First-principles data

## RhNbO4 (I41md, #109)
r2SCAN meta-GGA results
V/N: 11.2 Å³/atom